{"compound": "tetragonal Mg5O6Zn", "space_group": "No. 123", "system": "Zn_Mg^{0} defect (site 1 of 3), 48-atom host supercell", "method": "HSE06", "mean outward shift of the defect site's first shell of neighbours [Å]": 0.024, "largest shift of a host atom [Å]": 0.027}
{"compound": "rhombohedral In2O3", "system": "(11-20) facet, 11.0-Å-thick slab", "method": "PBEsol", "ionization energy [eV]": 6.67, "observed": "In2O3 (Ia-3): ionisation energy = 8.15 eV"}